{"compound": "reaction CH3NCH2* + O* → CH3NCH* + OH* on the Cu(111) surface", "method": "RPBE//rev-vdW-DF2", "remark": "not checked against measurements", "reaction energy with each species adsorbed separately [eV]": -0.01}
{"compound": "the reaction AlHBr2* → AlHBr* + Br* on Al-terminated Al3Ta(110)", "method": "optB88-vdW//rev-vdW-DF2", "remark": "this method puts whole depositions too far uphill", "reaction energy with each species adsorbed separately [eV]": 0.54}
{"compound": "CNH(ads) → CN(ads) + H(ads) on the Ir(111) surface", "method": "r²SCAN+rVV10//rev-vdW-DF2", "remark": "not checked against measurements", "reaction energy with each species adsorbed separately [eV]": 0.30}
{"compound": "reaction C2H5* + O* → C2H4* + OH* on the Mo(111) surface", "method": "r²SCAN+rVV10//rev-vdW-DF2", "remark": "not checked against measurements", "reaction energy with each species adsorbed separately [eV]": 0.23}
{"compound": "amorphous HfO2 with 6.7 OH per nm²", "system": "reaction [C5H7O2]* + Hf(NEtMe)4 → NEtMe* + [C5H7O2]Hf(NEtMe)3* (Hf(NEtMe)4 = tetrakis(ethylmethylamido)hafnium) at a full inhibitor layer of acetylacetone (enol) (bound by Hacac + OH* → C5H7O2* + H2O; 3.3 per nm²), 1.19 nm² cell", "method": "rev-vdW-DF2//r²SCAN+rVV10", "remark": "not checked against measurements; a product has no bond to the surface, and might desorb; one patch of a glass that a learned potential made", "final-state energy with products adsorbed, relative to reactants at infinite separation [eV]": -0.50}
{"compound": "reaction Ru(chd)(CO)3* → Ru(CO)3* + chd* on Ru(10-15)", "system": "chd: 1,3-cyclohexadiene", "method": "optB88-vdW//rev-vdW-DF2", "remark": "this method puts whole depositions too far uphill", "reaction energy with each species adsorbed separately [eV]": -1.79}
{"compound": "Si(100)-(2×1), with one F on each dimer atom", "system": "etch step (*Si)2GeF2 + F(g) → Ge-F-Si, with the radical bridging the two atoms whose bond has parted (F• breaking the Ge-Si back bond, from the Ge side; once the site has reacted with 1 F2; Ge in place of the reacting Si atom), 1.18 nm² cell", "method": "r²SCAN+rVV10", "remark": "not checked against measurements; its electronic state is in doubt; other bonds change too", "ΔE_rxn (separated reactants → product) [eV]": -2.69}
{"compound": "a-SiC:H with 42 at.% H (modeled as Si40C44H60)", "system": "reaction Si-Si + NH3 → Si-NH2 + H-Si of one molecule with one Si-Si bond, at a representative 2.21 Å Si–Si bond, attacked Si coordinated by 1 H, 2 C and 1 Si, leaving Si by 3 C and 1 Si at 88°, 100° and 115° to the bond", "method": "r²SCAN+rVV10", "remark": "this method missed its lab check on reaction energies; the glass is a bond-switching model; other bonds change too; the attacked bond doesn't fully break", "overall reaction energy from the free gas molecule and guest-free glass to the product (negative if downhill) [eV]": 1.08}
{"compound": "the reaction AlCl* → Al* + Cl* on Al/Ir-terminated IrAl(110)", "method": "RPBE//rev-vdW-DF2", "remark": "this method puts whole depositions too far uphill", "reaction energy with each species adsorbed separately [eV]": 1.39}
{"compound": "CH3C(CH3)N* → CH3C(CH2)N* + H* on the Al-terminated θ-CuAl2(001) surface", "method": "r²SCAN+rVV10//rev-vdW-DF2", "remark": "not checked against measurements", "reaction energy with each species adsorbed separately [eV]": 0.13}
{"compound": "the reaction Mo(N(CH3)2)2(NH3)* → Mo(N(CH3)2)2* + NH3* on Mo/N-terminated β-Mo2N(001)", "method": "RPBE//rev-vdW-DF2", "remark": "this method puts whole depositions too far uphill; the program warned about an electronic state", "reaction energy with each species adsorbed separately [eV]": -0.12}
{"compound": "AlH3Cl* → AlH3* + Cl* on the Al-terminated Al3Ti(110) surface", "method": "RPBE//rev-vdW-DF2", "remark": "this method puts whole depositions too far uphill", "reaction energy with each species adsorbed separately [eV]": 0.09}
{"compound": "reaction step ScCl3* + Al(CH3CH(CH2)CH3)3* → ScCl2* + Al(CH3CH(CH2)CH3)3Cl* on Al3Sc(111) with both Al and Sc in the terminating layer", "method": "rev-vdW-DF2", "remark": "this method puts whole depositions too far uphill", "reaction energy with each species adsorbed separately [eV]": 1.07}
{"compound": "clean AlAs(001)-β2(2×4)", "system": "reaction 2 As (top layer) → As2(g) + a dimer vacancy (desorption of a group V dimer) at the two atoms of one dimer (bare As and bare As), the dimer is a top one, 2.57 nm² cell", "method": "r²SCAN+rVV10", "remark": "not checked against measurements; for the first to leave a perfect terrace", "energy change of reaction, final state = separated products [eV]": 4.27}
{"compound": "clean C54-TiSi2(001)", "system": "reaction Hacac → acac* + H* (by O-H scission; Hacac = acetylacetone (enol)), slab cell with a surface area of 1.57 nm²", "method": "r²SCAN+rVV10", "remark": "not checked against measurements; other bonds change too; the slab has a lower form", "energy change from isolated reactants to adsorbed products, surface annealed [eV]": -3.01}
{"compound": "the reaction NH2* + O* → NH* + OH* on Co/Si-terminated CoSi(100)", "method": "optB88-vdW//rev-vdW-DF2", "remark": "not checked against measurements", "reaction energy with each species adsorbed separately [eV]": 0.44}